At the DFT (r2SCAN) level, DyCuCd [P-62m] shows a N_5d(EF) of Dy in states/(eV·Dy atom) of 1.02, a N_3d(EF) of Cu in states/(eV·Cu atom) of 0.077 and a N_4d(EF) of Cd in states/(eV·Cd atom) of 0.011.